Calculations on Cu3Mg2Si4Sr2Zn (space group Cm, No. 8) with DFT (r2SCAN) yield a bulk modulus of 72 GPa. With HSE06+D3, we obtain for Bi2S6Sr3 (space group R-3m, No. 166) a volume of 27 Å³ per atom. With PET-OMat-S (machine-learned potential), we obtain for AuPd6Pt (space group P4/mmm, No. 123) (remark: without LO-TO splitting) a highest zone-center phonon frequency of 200 cm⁻¹. Calculations on Mg3WN4 (space group C2/m) with DFT-PBEsol yield a mean electron effective mass of 1.12 electron masses. Calculations on LuOSi (space group R-3m, No. 166) (+1.12% shear strain between [11-20] and [1-100]) with hybrid DFT (HSE06) yield a calculated smallest direct gap of 1.656 eV, a hole mass (harmonic mean over directions) of 0.617 m_e, an energy relative to the unstrained cell of 0.451 meV/atom and a shear stress of 0.789 GPa. With AM05, we obtain for H6Rb3Rh (space group Fm-3m, No. 225) a mean electron effective mass of 0.52 electron masses. With MACE-MPA-0 (machine-learned potential), we obtain for Hf5Zn3 (space group P4/mmm, No. 123) (-3% biaxial strain in the (001) plane, other dimensions held) an energy relative to the unstrained cell of 26.77 meV/atom and a mean in-plane stress, positive in tension of -7.824 GPa. With DFT (LDA), we obtain for BaCuP2Sr (space group Cmc2_1, No. 36) (+2% biaxial strain in the (001) plane) a density of states within about 0.2 eV of the Fermi level of 0.633 states/eV per atom. With DFT (r2SCAN), we obtain for P2Pd8Sb (space group C2/m, No. 12) (-1.5% biaxial strain in the (100) plane) a volume of 15 Å³ per atom. With WC, we obtain for F6HgPt (space group R-3, No. 148) a formation energy of -1.6 eV per atom. Calculations on TiBrI2 (space group Ama2) with r2SCAN+D3(BJ) yield a longest distance from I to its first shell of neighbours of 2.790 Å. With rev-vdW-DF2, we obtain for BrPPbSr (space group R3m, No. 160) a volume of 31 Å³ per atom. Calculations on Cs3FH2 (space group P-3m1, No. 164) with PBEsol+D3 yield a mean electron effective mass of 0.52 electron masses. With mBEEF, we obtain for C8H4Cr2Te8P2 (space group Cmce, No. 64) a calculated smallest direct gap of 0.653 eV. With vdW-DF-C09, we obtain for HgSSeZn (space group P3m1, No. 156) (-4.5% biaxial strain in the (10-10) plane) a volume of 23 Å³ per atom. Calculations on Al2CoCu (space group I4/mmm, No. 139) (-1% uniaxial strain along [110]) with DFT (r2SCAN) yield a volume of 12 Å³ per atom.